[r2SCAN] C5 Ge1 Si5 Sn1 (R3), P-for-Si substitution (P_Si) (site 2 of 3), site fraction 1/10: lattice parameter along the a axis = 5.722 Å, cell length c = 16.08 Å, mean dopant-site bond length (CN = 3) = 1.783 Å, ΔV_atom/V_atom = 0.089 %
[SCAN] chalcopyrite AgGaS₂, neutral Ag on the Ga site (Ag_Ga), supercell size: 32 atoms (remark: doubtful: the moment doesn't fit the electron count, so bands are partly filled on this k-mesh): net spin magnetisation per cell = 1.338 μ_B, maximum local spin moment = 0.137 μ_B
[AM05] As4 Ni1 Pt1 (P2₁/c): mean density of states in a window of roughly ±0.4 eV centred on E_F = 0.206 states/eV per atom
[PBE] Cd3 S1 Se1 Te1 (0 1 0) (Cm), 4.4 Å slab: surface energy = 0.19 J/m2
[PBEsol] Al2 C1 Hf4 N1 (P3̄m1), neutral Al interstitial (Alᵢ), supercell size: 32 atoms: mean density of states in a window of roughly ±0.4 eV centred on E_F = 0.335 states/eV per atom
[PET-OMAD-S (machine-learned potential)] C1 Hf2 N3 Zr2 (R3m), Bi-for-Zr substitution (Bi_Zr) (next to 3 C and 3 N), site fraction 1/8: substitutional energy = 7.15 eV
[SevenNet-l3i5 (machine-learned potential)] ZrSiO4 (I41/amd), (100) surface, 9.9 Å film: surface energy = 0.83 J/m2
[PBEsol] CSi3 (R3m), (11-20) surface, 6.8 Å film: WF = 4.81 eV
[PBE] MoPt2-type VPt2 (Immm), (001) surface, 16.8 Å film: WF = 5.21 eV
[PBE] Hf2 S1 (P6₃/mmc), Zr-for-Hf substitution (Zr_Hf), site fraction 1/16: mean density of states in a window of roughly ±0.4 eV centred on E_F = 0.434 states/eV per atom
[SevenNet-l3i5+D3(BJ) (machine-learned potential)] Mo1 S6 Se2 W3 (Cm): atomic volume = 17.8 Å^3/atom
[WC] Ag4 Ge2 Zr3 (P31m): mean density of states in a window of roughly ±0.4 eV centred on E_F = 0.483 states/eV per atom